Computed values

Crystal; Symmetry; System; Method; Remark; Result
4H-carborundum; -; P–C defect pair (P_C–C_i), on the hexagonal site of C, net spin 1 μB at charge 0 and 0 μB at charge -1; HSE06 + one-dimensional multiphonon theory; such values missed their lab check badly, and real capture can be far faster; "electron capture cross section by direct multiphonon emission at room temperature for the defect in charge state 0 4.8e-16 cm²; electron capture cross section by direct multiphonon emission at 150 K for the defect in charge state 0 5.3e-16 cm²; electron capture cross section by direct multiphonon emission at 450 K for the defect in charge state 0 5.5e-16 cm²; direct multiphonon rate coefficient for electron capture at room temperature into the defect with initial charge q = 0 9.5e-09 cm³/s; local Arrhenius activation energy of the electron-capture cross-section σn at about 300 K, trap charge 0 before capture 0.00 eV"
Ru(0001), with a full layer of H in fcc hollows; -; "N atom (in C11H24N3Zr, which has no bond to the surface; bonded to H, 2 C and Zr) of reacted ZrCp(NMe2)3 (turned into C11H24N3Zr (with H from the slab, with no bond to the surface)), coverage 0.99 per nm²"; PBEsol ΔSCF on r2SCAN+rVV10 geometries; "not checked against measurements; other products may be lower; the hole is probably overscreened in this small cell; a charge-transfer final state, so the main line may lie higher"; core-level N 1s binding-energy shift (relative to N bonded to 2 C and Zr in gaseous ZrCp(NMe2)3, a mean over 3 such atoms, after adding the adsorbate-free surface's work function) 2.65 eV
orthorhombic silicon carbodiimide nitride; Aea2, #41; Fe at the Si position, with the pure elements as reservoirs; r2SCAN with HSE06 band edges; not checked against measurements; "energy of defect formation with the Fermi level at the gap centre 3.49 eV; favoured charge state with the Fermi energy at the middle of the band gap -1 e"
MgZnO2 (Pmc21) with Ce on 3.12% of the Zn sites (6.6×10²⁰ cm⁻³); -; ordered alloy, periodic array of neutral dopants, at the undoped r2SCAN lattice, no spin-orbit coupling; LAK on r2SCAN geometries; not checked against measurements; "band centre of the majority-spin Ce d states in the conduction band above the VBM 6.16 eV; Ed,min − EV for the majority-spin Ce d level in the conduction band 6.06 eV; top of the cerium d level, majority spin, in the conduction band, above the valence band edge 6.43 eV; occupation of the majority-spin Ce d level in the conduction band 0.0 %; localization on Ce of the majority-spin Ce d level in the CB 47 %"
orthorhombic ordered Mg0.5Zn0.5O; Pmc21, #26; Cr at the Zn position, an ordered alloy; r²SCAN; -; "unpaired-spin count for q = +2 2; unpaired-spin count for q = +1 3; unpaired-spin count for q = 0 4; m_loc(Cr), q = +2, PAW-sphere projection 1.79 μB; m_loc(Cr), q = +1, PAW-sphere projection 2.56 μB; m_loc(Cr), q = 0, PAW-sphere projection 3.22 μB"
H-covered Si(001)-2×1; -; "reaction GeH3SiH3(g) + H* → GeH3* + SiH4(g) (exchange with a surface group; the molecule's Ge atom gives one of its own H atoms to the leaving group, and takes the surface's) at a surface Ge atom next to Si, 2.36 nm² cell"; RPBE//r2SCAN+rVV10; not checked against measurements; "adsorption energy E_ads of the reactant (negative = exothermic) 0.38 eV; ΔE_rxn (separated reactants → separated products) -0.23 eV; reaction energy ΔEr before product desorption, referenced to the separated reactants -0.04 eV; ΔE_des (gaseous product) -0.19 eV"
rhombohedral lanthanum aluminium oxide; -; Er at the Al position; r2SCAN with HSE06 band edges; -; "most positive stable charge 1 e; q_min (lowest stable charge state) 0.00 e"
bare amorphous Al2O3; -; O atom (bonded to C, and to Al of the surface) of intact adsorbed acetic acid, coverage 0.90 per nm²; r2SCAN+rVV10; "one small patch, and a learned potential made the glass; at best metastable, as a reacted form is lower"; "O-C bond distance 1.26 Å; adsorbate–surface O–Al bond length 1.89 Å; height z (z = 0 at the top heavy atom of the adsorbate-free surface) 0.2 Å"